First-principles data

compound  space group  theory  remark  mixing energy relative to Pb and Ag in the Fm-3m structure [meV per atom]
AgPb3  Pm-3m, cubic  PET-OMAD-S (machine-learned potential)  doubtful: the cell and its end members may not have kept one structure  120.9